Calculated properties

CHOH adsorbed on Rh(111) precovered with 1.9 (MeCp) per nm², 1.57 nm² cell | rev-vdW-DF2 | d_min(C–Rh), adsorbate C to surface Rh: 2.05 Å | intramolecular C–H bond length of the adsorbed species: 1.11 Å | intramolecular C–O bond length of the adsorbed species: 1.38 Å | intramolecular O–H bond length of the adsorbed species: 0.99 Å